Compound; Symmetry; Case; Method; Result
Ba2CaSe3; P-3m1, trigonal; constrained to the Ba2CaS3 lattice; DFT-PBEsol; "Hill-averaged shear modulus GH 29.54 GPa; VRH Young's modulus 77.40 GPa; elastic modulus C11 103.0 GPa; elastic modulus C12 39.67 GPa; elastic modulus C13 58.24 GPa"
Co3NiPt; R3m, rhombohedral; -; EAM (force field); "Hill-averaged shear modulus GH 57.69 GPa; VRH Young's modulus 156.5 GPa; elastic modulus C11 277.9 GPa; elastic modulus C12 144.7 GPa; elastic modulus C13 123.9 GPa; elastic modulus C33 294.9 GPa"
Au4Ni2Li3; C2/m; -; PET-OMat-S (machine-learned potential); "Hill-averaged shear modulus GH 31.93 GPa; VRH Young's modulus 85.85 GPa; Poisson's ratio (Voigt–Reuss–Hill average) 0.344; polycrystalline longitudinal sound velocity 3.395 km/s; speed of sound (shear waves, polycrystal) 1.655 km/s; Debye temperature from elastic constants 226.2 K"
AsBr2ClSr3; P4/mmm, tetragonal; -; MACE-MPA-0 (machine-learned potential); "Hill-averaged shear modulus GH 19.65 GPa; VRH Young's modulus 48.41 GPa; elastic modulus C11 77.77 GPa; elastic modulus C12 7.62 GPa; elastic modulus C13 6.57 GPa; elastic modulus C33 73.40 GPa"